Calculated properties

1. MoNiP2 (P6_3/mmc): DFT (r2SCAN) shear modulus 117 GPa, Young's modulus 294 GPa